Simulation summary

r²SCAN+U predicts that Cr₂Ba₃O₈ (space group C2, No. 5) has a magnetic moment of 0.2 μB per atom.
r²SCAN+rVV10 gives the (0001) Si₉C₉F surface (space group P-3m1, No. 164) a semilocal electron affinity of 6.52 eV and a semilocal ionisation energy of 8.16 eV.